DFT results

* W₂S₃Se (Cm), +2.4% (100) biaxial strain: GFN1-xTB (tight binding) (remark: doubtful: it relaxed to a cell whose proportions differ from the given one's by over 8%) electron effective mass 0.58 m_0
* InBi₂Se₄ (R-3m): optB88-vdW DOS within ~0.2 eV of E_F 0.612 states/eV per atom, G_VRH 15.62 GPa, Hill-averaged Young's modulus 41.13 GPa, elastic stiffness constant C11 66.06 GPa, elastic stiffness constant C12 29.01 GPa, elastic stiffness constant C13 27.78 GPa